Formula, Space group, Case, Theory, Remark, Result
Ho3Ru2Ge3, Cmcm, "(100) surface, ending in Ho3Ru2Ge3 over Ho3Ru2Ge3", DFT-r2SCAN, -, outer atoms move out from slab middle (Ru) -0.10 Å
(010) C8H9CoNO6 surface, No. 2, "outermost layer H, subsurface H, O and H, from the bulk band edges", r2SCAN+rVV10, -, ionization potential 4.68 eV
CaIrO3-type MgGeO3, -, "F on the O site, site 4c at 0 0.92 0.25, in the growth that favours it most", r2SCAN with HSE06 band edges, further charges may be stable, formation energy with Fermi level at valence band top (charge +1) -2.30 eV; formation energy with Fermi level at valence band top (charge -1) 7.17 eV
Ba3As14, P21/c, "S on As's site, site 4e at 0.39 0.56 0.82", r2SCAN+rVV10 with HSE06 band edges, -, emission width at 300 K (hole capture at charge 0) 0.36 eV